Calculated properties

compound	system	functional	remark	result
Si–O bond cleavage in Si(OH)F2-OSiH3 (a cluster model of SiO2) by H3PO4 in aqueous solution	microsolvated by 6 extra waters, 1 mol/L etchant, associative route	r²SCAN-D4/SMD//B3LYP-D4	this method missed its lab check	maximum Gibbs energy rise from the reactants or any minimum to a later transition state at 25 °C 48.5 kJ/mol; log₁₀(k_TST/s⁻¹) per bond (25 °C, [etchant] = 1 M) 4.3
H3O⁺-assisted cleavage of the Si–N bond of Si(NH2)(OH)2-NHSiH3 (a Si3N4 model cluster) by H3PO4 in water	1 M pre-complexed etchant, +3 explicit H2O, associative route	PBE0-D3(BJ)/SMD//B3LYP-D4	this method missed its lab check; probably overstates the barrier, as another protonated group would leave first; ωB97M-V's Si-N barriers are far below those from measured etch rates	maximum Gibbs energy rise from the reactants or any minimum to a later transition state at 25 °C 24.7 kJ/mol; log10 of the per-bond transition state theory rate in s⁻¹ at 25 °C with 1 M preformed etchant complex 8.5
the aqueous cleavage of the Mo-O bond of MoO2(OH)-OMoO2OH (a cluster model of MoO3) by HF	2 further explicit waters, etchant at 1 mol/L, a path on which the metal first binds the new group	ωB97M-V/SMD//B3LYP-D4	this method missed its lab check; the metal has fewer neighbors than in many solids, so may react far more easily than its film; the metal may hold too few waters; ωB97M-V's barriers on metals are below measured ones; forms with a further bridge, which can be much lower, were left out	maximum Gibbs energy rise from the reactants or any minimum to a later transition state at 25 °C 45.6 kJ/mol; log₁₀(k_TST/s⁻¹) per bond (25 °C, [etchant] = 1 M) 4.8
aqueous cleavage of the Si-Si bond of SiH(OSiH3)(SiH3)-SiH3 (a cluster model of silicon's native oxide) by acid hydrolysis with H3O⁺	with 3 extra water molecules treated explicitly, 1 mol L⁻¹ etchant, direct pathway involving no adduct	ωB97M-V/SMD//B3LYP-D4	this method missed its lab check; probably too high, as the hydronium must stay beside the bond	maximum Gibbs energy rise from the reactants or any minimum to a later transition state at 25 °C 163.1 kJ/mol; log₁₀(k_TST/s⁻¹) per bond (25 °C, [etchant] = 1 M) -15.8; decimal logarithm of the second-order Eyring rate coefficient per bond in dm³ mol⁻¹ s⁻¹ at 25 °C and infinite dilution -15.8
HF-induced Si-Cl cleavage in Si(SiH3)3-Cl (halogen-etched Si cluster model, aqueous)	microsolvated by 3 extra waters, 1 mol/L etchant, associative route	ωB97M-V/SMD//B3LYP-D4	this method missed its lab check; a lower path may exist	maximum Gibbs energy rise from the reactants or any minimum to a later transition state at 25 °C 26.6 kJ/mol; log₁₀(k_TST/s⁻¹) per bond (25 °C, [etchant] = 1 M) 8.1; decimal logarithm of the second-order Eyring rate coefficient per bond in dm³ mol⁻¹ s⁻¹ at 25 °C and infinite dilution 8.1
aqueous-phase reaction of NH2O⁻ with Si(SiH3)3-SiH3 (Si cluster model) that breaks the Si-Si bond	microsolvated by 3 extra waters, 1 mol/L etchant, associative route	LC-ωPBE-D3(BJ)/SMD//B3LYP-D4	this method missed its lab check	maximum Gibbs energy rise from the reactants or any minimum to a later transition state at 25 °C 107.2 kJ/mol; log₁₀(k_TST/s⁻¹) per bond (25 °C, [etchant] = 1 M) -6.0
water attack on cluster-modeled GeO (Ge(OH)-OGeOH) with Ge-O bond rupture in aqueous solution	associative reaction in pure water with 3 more waters included explicitly	PBE0-D3(BJ)/SMD//B3LYP-D4	this method missed its lab check	maximum Gibbs energy rise from the reactants or any minimum to a later transition state at 25 °C 26.2 kJ/mol; log10 of the Eyring rate constant per bond (s⁻¹) in pure water at 25 °C 8.2
Si–O bond cleavage in Si(OH)F2-OSiH3 (a cluster model of SiO2) by HF in aqueous solution	1 extra explicit H2O, 1 M etchant, associative mechanism	ωB97M-V/SMD//B3LYP-D4	this method missed its lab check	maximum Gibbs energy rise from the reactants or any minimum to a later transition state at 25 °C 50.4 kJ/mol; log₁₀(k_TST/s⁻¹) per bond (25 °C, [etchant] = 1 M) 4.0; decimal logarithm of the second-order Eyring rate coefficient per bond in dm³ mol⁻¹ s⁻¹ at 25 °C and infinite dilution 4.0
water attack on cluster-modeled GeS2 (GeH2(OH)-SGeH3) with Ge-S bond rupture in aqueous solution	extra explicit H2O: 3, medium: pure water, path: associative, not the lowest found	PBE0-D3(BJ)/SMD//B3LYP-D4	this method missed its lab check; rough, as a constrained structure stands in for a saddle	maximum Gibbs energy rise from the reactants or any minimum to a later transition state at 25 °C 90.9 kJ/mol
the aqueous cleavage of the Si-O bond of Si(OH)3-OC(O)CH3 (a cluster model of deposited SiO2) by HF with H3O⁺	3 further explicit waters, etchant at 1 mol/L, its parts already together, associative path	PBE0-D3(BJ)/SMD//B3LYP-D4	this method missed its lab check	maximum Gibbs energy rise from the reactants or any minimum to a later transition state at 25 °C 48.4 kJ/mol; log10 of the per-bond transition state theory rate in s⁻¹ at 25 °C with 1 M preformed etchant complex 4.3
aqueous cleavage of the Ge-Ge bond of GeH(GeH3)2-GeH3 (a cluster model of germanium) by F⁻ with NH4⁺	1 M pre-complexed etchant, +3 explicit H2O, direct reaction, no adduct formed	LC-ωPBE-D3(BJ)/SMD//B3LYP-D4	this method missed its lab check; ωB97M-V's barriers for Ge and SiGe are far above those from measured etch rates	maximum Gibbs energy rise from the reactants or any minimum to a later transition state at 25 °C 170.7 kJ/mol; log10 of the per-bond transition state theory rate in s⁻¹ at 25 °C with 1 M preformed etchant complex -17.1
the aqueous cleavage of the Si-N bond of Si(NHSiH3)2F-NHSiH3 (a cluster model of silicon nitride) by water (helped by acetic acid)	3 further explicit waters, etchant at 1 mol/L, an alternative to the lowest path found, associative path	r²SCAN-D4/SMD//B3LYP-D4	this method missed its lab check; ωB97M-V's Si-N barriers are far below those from measured etch rates	maximum Gibbs energy rise from the reactants or any minimum to a later transition state at 25 °C 49.2 kJ/mol
aqueous-phase reaction of F⁻/NH4⁺ with the low-k OSG model cluster Si(CH3)2(OH)–OSiH3 that breaks the Si–O bond	1 M pre-complexed etchant, +3 explicit H2O, associative route	r²SCAN-D4/SMD//B3LYP-D4	this method missed its lab check	maximum Gibbs energy rise from the reactants or any minimum to a later transition state at 25 °C 71.8 kJ/mol; log10 of the per-bond transition state theory rate in s⁻¹ at 25 °C with 1 M preformed etchant complex 0.2
water attack on cluster-modeled SiO2 (Si(OSiH3)F2-OSiH3) with Si-O bond rupture in aqueous solution	associative reaction in pure water with 6 more waters included explicitly	ωB97M-V/C-PCM//B3LYP-D4	this method missed its lab check	maximum Gibbs energy rise from the reactants or any minimum to a later transition state at 25 °C 48.3 kJ/mol; log10 of the Eyring rate constant per bond (s⁻¹) in pure water at 25 °C 4.3
the aqueous cleavage of the Zn-O bond of Zn(OH)(H2O)2-OSn(OH)3 (a cluster model of an oxide of In, Ga, Zn or Sn, such as IGZO or ITO) by HF2⁻	3 further explicit waters, etchant at 1 mol/L, an alternative to the lowest path found, a path on which the metal first binds the new group	ωB97M-V/C-PCM//B3LYP-D4	this method missed its lab check; the metal has fewer neighbors than in many solids, so may react far more easily than its film; the metal may hold too few waters; ωB97M-V's barriers on metals are below measured ones; forms with a further bridge, which can be much lower, were left out	maximum Gibbs energy rise from the reactants or any minimum to a later transition state at 25 °C 40.8 kJ/mol
aqueous cleavage of the Si-H bond of Si-H at a corner of a ten-atom cage cut from silicon and capped with H, as on a (111) face (a cluster model of silicon) by acid hydrolysis with H3O⁺	with 3 extra water molecules treated explicitly, 1 mol L⁻¹ etchant, direct pathway involving no adduct	LC-ωPBE-D3(BJ)/SMD//B3LYP-D4	this method missed its lab check; probably too high, as the hydronium must stay beside the bond	maximum Gibbs energy rise from the reactants or any minimum to a later transition state at 25 °C 192.1 kJ/mol; log₁₀(k_TST/s⁻¹) per bond (25 °C, [etchant] = 1 M) -20.9